DFT results

Al<sub>2</sub>ZnTe<sub>4</sub> [I-4] was studied in an optimally tuned hybrid (PBE-based, with a spin-orbit correction), where its computed lowest direct band gap minus fundamental band gap from the optimally tuned hybrid equals 0.01 eV. Within r2SCAN+rVV10, Cu<sub>4</sub>NaSb<sub>2</sub> [R-3m] is found to have a computed band-gap energy of 0.00 eV. Within r2SCAN+rVV10, BeCsSbSe<sub>3</sub> [Cmc2<sub>1</sub>] is found to have a mean atomic volume of 28.6 Å³/atom. Measurements on SnSb2Te4 (R-3m) find a density of 6.493 g/cm³ (trigonal, calculated from lattice parameters). Within HSE06+D3, SnSb2Te4 [R-3m] is found to have a computed minimum direct band gap of 0.22 eV, a mass density of 6.81 g/cm3 and an energy above the convex hull of competing phases of -1 meV atom⁻¹. Within r²SCAN, Fe6BP [C2] is found to have a bulk modulus K of 184 GPa. SmB3O6 [C2/c] (gap: HSE06, wavelength: 589, thickness: 500) was studied in r2SCAN with independent particles and HSE06's gap, where its difference in optical absorption threshold between polarizations equals 0.45 eV, its α at λ = 589 nm equals 0.00 per μm, its theoretical maximum solar cell efficiency for a film 500 nm thick equals 0.0 %, its IPA optical dielectric constant equals 3.00 and its ν<sub>d</sub> equals 70.8. Nb<sub>5</sub>Se<sub>8</sub> [C2/m] was studied in r2SCAN+rVV10, with independent particles, where its imaginary part of the film's refractive index at 193 nm equals 2.07 and its optical constant n of the film at a wavelength of 193 nm equals 1.80. A (001) slab of Al<sub>2</sub>Pd<sub>3</sub> [I4/mmm] was studied in r²SCAN, where its surface energy equals 1.52 J/m². Within r2SCAN+rVV10, HgSbAs [R3m] is found to have an ω<sub>p</sub>,a of 2.37 eV, an intraband plasma frequency for b-axis polarisation of 2.37 eV, an ω<sub>p</sub>,c of 2.85 eV and an intraband plasma frequency maximised over crystal directions of 2.85 eV. Er$_2$NiSn$_6$ [Cmmm] was studied in r²SCAN (remark: 4f moments left out), where its net magnetic moment μ equals 0.00 Bohr magnetons per atom. Ti3Ta2C4 [P-3m1] was studied in r²SCAN, where its mean atomic volume equals 11.4 Å³/atom. Within r2SCAN+rVV10, SnRbTe<sub>3</sub> [P-1] is found to have a computed band-gap energy of 1.00 eV. Within the Boltzmann equation for a metal (r2SCAN, scaled by Ziman's formula, with PBEsol's spin-orbit correction), Al<sub>3</sub>Ga<sub>4</sub>Th<sub>2</sub> [Cmce] is found to have a phonon-limited resistivity at 77 K from the Ziman formula (r2SCAN, including any spin-orbit correction) of 5.68 μΩ cm. Within r2SCAN with the coupling to phonons, Ga<sub>2</sub>Au<sub>3</sub>Pt [Cmc2<sub>1</sub>] is found to have a γ (r2SCAN) of 6.04 mJ/(mol K²). Within r²SCAN, Cu<sub>4</sub>Ba<sub>3</sub>As<sub>4</sub> [Immm] is found to have an E<sub>f</sub> of -0.64 eV atom⁻¹. A (332) slab of ZnAgMg<sub>4</sub> [I422] was studied in r²SCAN, where its surface energy equals 0.87 J/m². Within r²SCAN, the (0001) surface of Li2ZrP2 [P-3m1] is found to have a work function φ of 2.59 eV. defect chalcopyrite ZnGa2Te4 [I-4] was studied in r2SCAN+rVV10 with the gap of HSE06, with independent particles, where its maximum principal long-wavelength index of refraction equals 2.97 and its single-oscillator energy E<sub>0</sub> equals 4.3 eV. Ti<sub>4</sub>SiC<sub>2</sub> [P6<sub>3</sub>/mmc] (spin-orbit: if heavy) was studied in r²SCAN, where its electrical resistivity due to phonon scattering at 300 K in the direction of highest conductivity (r²SCAN plus any spin-orbit coupling correction) equals 27.94 μΩ cm, its resistivity anisotropy ρ<sub>max</sub>/ρ<sub>min</sub> (r2SCAN, with any spin-orbit correction) equals 3.75, its phonon-limited resistivity at 77 K from the Ziman formula (r2SCAN, including any spin-orbit correction) equals 3.64 μΩ cm, its d ln ρ<sub>e</sub>-ph/dT at T = 300 K (r2SCAN, SOC-corrected where applicable) equals 0.418 % per K, its Drude momentum relaxation time of electrons at 300 K in r2SCAN, with any spin-orbit coupling correction included equals 12.0 fs and its Drude plasma frequency calculated with r2SCAN equals 3.33 eV. Within r2SCAN+U, CrNbO4 [C2/m] is found to have a mean atomic volume of 12.5 Å³/atom. IrFeCuS<sub>4</sub> [Imma] was studied in r²SCAN, where its rigidity modulus equals 46 GPa and its Young's modulus equals 121 GPa. Sc4SnS2 [Cmcm] was studied in Meep, on r2SCAN, where its wire-grid polarizer extinction ratio at 365 nm equals 20.7 dB and its transmission of the wire grid at 365 nm equals 64 %. Within r2SCAN+rVV10, WCa<sub>3</sub>O<sub>6</sub> [R-3] is found to have a rigidity modulus of 52 GPa and a Young's modulus of 137 GPa. Within r2SCAN, from the Fermi surface, Ti4Ta2C5 [C2/m] is found to have a ⟨ħω_p⟩ of 3.64 eV. Er$_3$RuC$_4$ [Immm] was studied in r²SCAN, where its a* − b* equals 8.1. ZrMnO<sub>3</sub> [R3c] was studied in r2SCANh, where its computed band-gap energy equals 4.15 eV. Within r2SCAN+rVV10, Ni<sub>3</sub>TeSe [P2<sub>1</sub>/m] is found to have a bulk modulus K of 95 GPa. MgZn2Se3 [Imm2] was studied in r²SCAN, where its EPC constant λ at a p-type doping level of 0.1 holes/atom (r2SCAN) equals 0.30, its r2SCAN logarithmically averaged phonon energy ħω_log at a doping of 0.1 holes per atom equals 9.5 meV, its anisotropic T<sub>c</sub> at a doping of 0.1 holes per atom (r2SCAN) equals 0.0 K and its r2SCAN T<sub>c</sub> for p-type doping of 0.1 holes per atom equals 0.0 K. In<sub>2</sub>Au<sub>2</sub>Cs [I4/mmm] was studied in r²SCAN, where its bulk resistivity at room temperature equals 41.4 μΩ cm. Within r2SCAN+U, TaCrO<sub>4</sub> [I4<sub>1</sub>md] is found to have an E<sub>f</sub> of -2.88 eV atom⁻¹. Ga<sub>2</sub>MgGeN<sub>4</sub> [I-4] was studied in r²SCAN, where its E<sub>f</sub> equals -0.65 eV atom⁻¹. TaPbS<sub>2</sub> [P6<sub>3</sub>/mmc] was studied in r2SCAN, from the optical spectrum, where its intraband plasma frequency equals 4.70 eV.